{"compound": "CsScO2", "space_group": "P63/mmc", "method": "DFT (r2SCAN)", "formation energy from the elements [eV/atom]": -2.80}
{"compound": "FeGaCrO4", "space_group": "P4122", "method": "r²SCAN+U", "largest atom-resolved magnetic moment [μ_B]": 3.46, "saturation magnetization [T]": 0.00, "energy change from FM to the most stable non-FM ordering [meV per magnetic atom]": -28}
{"compound": "TaWSi", "space_group": "Fmmm", "method": "DFT (r2SCAN)", "magnetic moment [μB per atom]": 0.00}
{"compound": "(1 0 1) CaLaGe₃ surface", "space_group": "Cmcm", "method": "DFT (r2SCAN)", "WF [eV]": 3.50}
{"compound": "TiSi₂N₄", "space_group": "P3̄m1", "method": "G₀W₀@r²SCAN", "one-shot GW band gap [eV]": 1.69}
{"compound": "Na₆(BO₄)(BO₃)", "space_group": "P2₁", "method": "hybrid DFT (HSE06)", "formation energy from the elements [eV/atom]": -1.84}
{"compound": "(0 0 1) TaPd₄PtAu₂Bi surface", "space_group": "Amm2", "method": "DFT-PBEsol", "surface energy per unit area [J/m²]": 0.43}
{"compound": "BeSi₂CN₂", "space_group": "Cmc2₁", "method": "hybrid DFT (HSE06)", "calculated bandgap [eV]": 3.99}